BaPd2Cd in Pmmn by r2SCAN+rVV10 => spin polarisation of the current, negative for the minority spin 0.00 %, root-mean-square Fermi velocity 6.50 10⁵ m/s, lowest plasma frequency of any direction 2.33 eV, resistivity times mean free path 21.5 10⁻¹⁶ Ω m², resistivity times mean free path, along the best axis 13.4 10⁻¹⁶ Ω m², resistivity times mean free path, along the worst axis 51.2 10⁻¹⁶ Ω m²
Na3AgO2 in Ibam by r²SCAN => bulk modulus 58 GPa